Calculated properties

| formula | system | functional | q<sub>Bader</sub>(Zr) [e] | displacement of the Zr atom toward the vacuum [Å] | length of the shortest bond between Zr and a surface atom [Å] | N<sub>b</sub>(Zr–surface), remaining |
|---|---|---|---|---|---|---|
| β-ZrF<sub>4</sub> (100) surface | top Zr atom (originally bonded to 6 F) carrying 1 Cl (the surface has 1 F fewer), 1.54 nm² surface cell | r²SCAN+rVV10 | 2.79 | 0.00 | 2.01 | 5 |